First-principles data

transition-state theory on r2SCAN+rVV10 predicts that the reaction [C4H9O3P]H* + Ru(EtCp)(dmpd) → [C4H9O3P]Ru(EtCp)* + Hdmpd (Ru(EtCp)(dmpd) = (2,4-dimethylpentadienyl)(ethylcyclopentadienyl)ruthenium) at a full inhibitor layer of butylphosphonic acid (bound by BuPO3H2 + OH* → PC4H10O3* + H2O; 3.4 per nm²) on amorphous SiO2 with 4.1 OH per nm² (1.45 nm² cell, gas at 10 Pa) (remark: not checked against measurements; one patch of a glass that a learned potential made; the separated products may be too high; the slab has a lower form; with estimated vibrations) has an E_a,des of the gaseous product at 250 °C (Arrhenius) of 1.61 eV, a log10 of the pre-exponential of the product desorption step in s⁻¹ at 250 °C of 14.1 and a log10 of the desorption rate constant of the gaseous product in s⁻¹ at 250 °C of -1.4.